formula, system, method, remark, result
a free-standing (101) film of 6 cation layers cut from tetragonal (P42/nmc) Hf0.5Zr0.5O2, "indexed on a 3.6 × 3.6 × 5.2 Å cell, Hf and Zr in alternate planes, with 2 H2O taken up on each face, doped with 1 Ge for Hf per 45 Å² cell, dopants in the middle layers", PBEsol on r2SCAN+rVV10 geometries, not checked against measurements, solution energy (taking up rutile GeO2 and giving off monoclinic HfO2) 0.115 eV per Ge
free-standing (001) slab of antipolar orthorhombic (Pbca) ZrO2 with 6 cation layers, "Miller indices on a 10.1 × 5.3 × 5.1 Å lattice, bare, 1 Ge dopant(s) on Zr sites per 53 Å², dopants in the first cation plane", PBEsol on r2SCAN+rVV10 geometries, not checked against measurements, solution energy (taking up rutile GeO2 and giving off monoclinic ZrO2) -0.203 eV per Ge; change on doping in the vacuum-level step (face near the dopants minus far face) 0.28 eV